First-principles data

r²SCAN predicts that Mg2Au5 (C2/c) has a formation energy per atom of -0.4 eV per atom. r²SCAN+rVV10 gives Sc4GeBiTe2 (P2/m, monoclinic) a formation energy per atom of -1.2 eV per atom. r²SCAN+rVV10 gives K2InNpBr8 (P2/m) a formation energy per atom of -1.6 eV per atom. r²SCAN predicts that BaSr3Pd8 (R3m) has a formation energy per atom of -0.7 eV per atom. r²SCAN gives Sr2EuTeO6 (P21/c, monoclinic) a formation energy per atom of -2.5 eV per atom. r²SCAN predicts that La6Rh3C (P21/c, monoclinic) has a formation energy per atom of -0.5 eV per atom. r²SCAN predicts that Zr2TiAuO (P4/mmm) has a formation energy per atom of -1.4 eV per atom. r²SCAN gives CaTiS3 (P1, triclinic) a formation energy per atom of -1.8 eV per atom. r²SCAN gives Sr4PdPt (P4/mmm, tetragonal) a formation energy per atom of -0.6 eV per atom. r²SCAN+rVV10 predicts that GaMo4Te8 (F-43m, cubic) has a formation energy per atom of -0.3 eV per atom. r²SCAN predicts that Ca4Ag3 (R-3m) has a formation energy per atom of -0.2 eV per atom. r²SCAN predicts that LaMnGe2 (Cmcm) has a formation energy per atom of -0.7 eV per atom.